DFT results

Zn2In2GaGe [P1, triclinic] by GGA-PBEsol => volume 19.5 Å³/atom
LiCuNb2Se6 [R3, rhombohedral] by r²SCAN => volume 21.6 Å³/atom